Simulation summary

When Bi2 Ti3 Zr1 in No. 12 is calculated with r2SCAN meta-GGA, the Bi 6p PDOS per atom integrated over occupied states is 3.7 and the barycentre of the filled part of the Bi 6p band referenced to the Fermi energy is -3.25 eV. When Ca1 Cl6 Li1 Pu1 in No. 163 is calculated with r²SCAN+rVV10, the NN Li–Cl separation is 2.57 Å, the NN Pu–Cl separation is 2.72 Å and the NN Ca–Cl separation is 2.74 Å. We ran r2SCAN meta-GGA on Cu1 Ni5 Te8 in No. 216 and found that its mean atomic volume is 22.1 A^3/atom. We ran r2SCAN meta-GGA on Al5 La2 Ni4 in No. 69 and found that its electric field gradient Vzz at La is 9.43 ×10²¹ V/m², its La-site field-gradient asymmetry parameter is 0.18, its La NQCC (absolute value) is 47.0 MHz, its maximum lanthanum nuclear quadrupole resonance (NQR) frequency is 10.0 MHz, its electric field gradient Vzz at Ni is -1.16 ×10²¹ V/m² and its Ni-site field-gradient asymmetry parameter is 0.04. We ran r2SCAN meta-GGA on Pt1 Sb3 Zr5 in No. 193 and found that its plasma frequency ωp is 2.75 eV, its Fermi-surface rms average of vF is 3.38 ×10⁵ m/s, its product of electrical resistivity ρ and carrier mean free path λ is 24.9 ×10⁻¹⁶ Ω m², its minimum plasma energy ħω_p is 2.06 eV, its maximum plasma energy ħω_p is 3.77 eV and its product of bulk resistivity and mean free path (ρ0λ) along the optimal axis is 13.7 ×10⁻¹⁶ Ω m². When Ag3 Np1 S8 Sc3 in No. 166 is calculated with r2SCAN meta-GGA, the magnetic moment is 0.20 Bohr magnetons per atom. We ran r2SCAN meta-GGA on Co1 Mg1 Pt1 Zr1 in No. 216 and found that its Zr 4d projected DOS at the Fermi level (states/eV per Zr atom) is 0.53, its Co 3d projected DOS at the Fermi level (states/eV per Co atom) is 0.18 and its Pt 5d projected DOS at the Fermi level (states/eV per Pt atom) is 0.15. When Ba2 Ca1 Cu1 F14 Sb2 in No. 15 is calculated with r²SCAN+U, the average Bader charge of Ba is 1.76 e, the average Bader charge of Ca is 1.71 e, the average Bader charge of Cu is 1.40 e, the average Bader charge of Sb is 2.24 e and the average Bader charge of F is -0.79 e. When Ag2 Al1 B1 S4 in No. 82 is calculated with r2SCAN meta-GGA, the CBM effective mass is 0.27 mₑ. We ran r²SCAN+U+rVV10 on Cl6 Cr1 K4 in No. 128 and found that its ΔHf is -1.99 eV/atom. When Cu1 H2 O8 S2 in No. 14 is calculated with r²SCAN+U, the ⟨μ_spin(Cu)⟩ including induced moments is 1 μB. We ran r²SCAN+U+rVV10 on K2Ni(CO3)2·4H2O in No. 14 and found that its C 2p PDOS per atom integrated over occupied states is 1.4, its carbon 2p band centre (filled states only, valence band top at zero) is -5.94 eV, its O 2p PDOS per atom integrated over occupied states is 4.9 and its oxygen 2p band centre (filled states only, valence band top at zero) is -3.75 eV.